formula & space group & method & electronic DOS in a window of about ±0.4 eV centered on the Fermi energy [states/eV per atom] & Hill-averaged shear modulus G$_{H}$ [GPa] & Hill-averaged Young's modulus [GPa] & Γ-point frequency of the computational cell's topmost phonon branch [cm^-1] & energy relative to the composition-weighted average of GaSnTe and AlSnTe in their R$\bar{3}$m forms [meV atom⁻¹] & polycrystalline Poisson's ratio ν (Hill average) \\
\hline
ordered Al$_{0.5}$Ga$_{0.5}$SnTe & P2/m & rVV10 & 0.159 & 13.19 & 34.13 & 307.6 & -3.912 & 0.293 \\